* reduced-density amorphous InGaZnO4 (ρ = 5.53 g cm⁻³), O atom (bonded to 1 In and 2 Ga; 3.76 Å from the defect) at interstitial H (charge -1; as a hydroxyl; nearest metals In at 2.6 Å, Ga at 2.6 Å, Ga at 3.1 Å, In at 3.3 Å and Ga at 3.4 Å): r²SCAN (remark: not checked against measurements; a learned potential made the glass; metals trap two of the electrons, and in HSE06 such forms are almost never as stable as charge +1; without the cell's charged background, about 0.2 eV higher per unit of positive charge; with the core hole its sign may differ) O 1s BE shift (initial state only) vs. mean O BE of the defect-free film 0.14 eV, initial-state O 1s core-level shift (CLS) from the same atom's binding energy in the pristine structure -0.25 eV